{"compound": "Ge4SnSe2Te3", "space_group": "R-3m", "method": "DFT (PBEsol)", "mean atomic volume [A^3/atom]": 25.0}
{"compound": "CdHgSTe", "space_group": "P3m1", "system": "(11-20)-plane biaxial strain: +0.5%", "method": "DFT (PBEsol)", "mean atomic volume [A^3/atom]": 29.7}